Calculated properties

orthorhombic MnPd₃Au₂Ni₆ (Pmm2) by BEEF-vdW (remark: doubtful: it includes the strain energy of another functional's geometry) -> mixing energy relative to MnPd₅Ni₆ and MnAu₅Ni₆ in the Pmm2 structure -0.199 meV per atom